DFT results

A15 Ta3Sn by AM05 -> ΔEf -0.08 eV atom⁻¹
cubic perovskite barium metatitanate, +4.5% [001]/[110] shear strain by PBEsol -> strain energy 9.918 meV per atom, shear stress τ 5.640 GPa
uranium dibismuthide (UBi2) in Pnma, No. 62 by PBEsol -> lowest zone-center optical phonon frequency (negative if imaginary) 27.28 1/cm
AgAu3Sn in C2/c, No. 15 by PBEsol -> lowest zone-center optical phonon frequency (negative if imaginary) 41.92 1/cm
TaC in Cmcm, on the lattice of TaB by PBEsol -> calculated band-gap energy 0.00 eV
MgTaAu6 in P4/mmm, No. 123, -2.4% equibiaxial strain in (100) by r2SCAN -> average volume per atom 17.5 Å³/atom
Pt3Si in C2/m, -3% biaxial strain in the (100) plane, other dimensions held by r²SCAN+D3(BJ)-ATM -> DOS near EF (about ±0.2 eV) 0.182 states/eV per atom, strain energy 48.11 meV per atom, average in-plane stress (tensile positive) -18.99 GPa
ScFeSb in P63mc, No. 186, (0001)-layered antiferromagnetic order by PBEsol -> DOS near EF (about ±0.4 eV) 1.062 states/eV per atom, largest local spin magnetic moment μ_spin 0.000 μ_B, energy difference E − E(FM start) 66.76 meV per Fe atom